DFT results

Crystal & Space group & Method & Compression modulus [GPa] \\
\hline
BiSbS2O2 & Cmcm & MACE-MPA-0 (machine-learned potential) & 92 \\
FeRuScZr & F$\bar{4}$3m & DFT (PBEsol) & 167 \\